Computed values

Crystal	Symmetry	System	Functional	Remark	Surface binding energy per adsorbed Cl atom with respect to ½ Cl<sub>2</sub> (negative if favourable, not ZPE-corrected) [eV]
CuAl2	I4/mcm	free-standing 0.75 nm thick (101) film, 12 atomic layers, both faces Al-terminated and cut 0.34 Å above the next Cu layer, with 4.3 Cl atoms/nm² adsorbed in an ordered layer on the top face	r2SCAN	not checked against measurements	-2.49
TiSi2	Fddd	free-standing 1.24 nm thick (111) film, with a the shortest axis and c the longest, 20 atomic layers, both faces Si-terminated and cut 0.28 Å above the next Si layer, with 4.4 Cl atoms/nm² adsorbed in an ordered layer on the top face	PBEsol on rescaled r2SCAN geometries	not checked against measurements; for the clean film: partly reconstructed from the ideal cut	-1.96
Co	P63/mmc	free-standing 1.19 nm thick (0001) film, 6 atomic layers, with 9.6 Cl atoms/nm² adsorbed in an ordered layer on the top face	RPBE on rescaled PBEsol geometries	not checked against measurements; the adsorbed atoms are so close that they probably repel and overlap	-0.67